formula	space group	method	result
lithium borocarbide	P6₃/mmc	Pollmann-Büttner model on r2SCAN, with the ions' screening, across the indirect gap	indirect-exciton binding energy E_b with phonon screening included 0.0093 eV
SiP2O7	P63/m	HSE	calculated smallest valence-to-conduction band separation at the same k-point 8.19 eV
Rb2BiSbTe4	R-3m	r²SCAN	electronic contribution to the dielectric constant 10.68
Nb₆AlSn	Pm-3	r²SCAN	crystallographic density D_x 8.10 g cm⁻³; ΔE vs. competing phases 23 meV atom⁻¹; E_coh 5.90 eV per atom; D(E_F) 1.30 per eV per atom